First-principles data

| crystal | theory | shortest bond from adsorbate Zr to surface Al [Å] | shortest bond from adsorbate Zr to surface Zr [Å] | shortest bond from adsorbate C to surface Al [Å] | shortest bond from adsorbate Cl to surface Al [Å] | longest Zr-C bond length within the adsorbate [Å] | longest C-C bond length within the adsorbate [Å] |
|---|---|---|---|---|---|---|---|
| Zr(CH3CH(CH2)CH3)CpCl2 adsorbed on Al-terminated D023-ZrAl3(110) | rev-vdW-DF2 | 3.04 | 3.24 | 2.09 | 2.32 | 2.87 | 1.55 |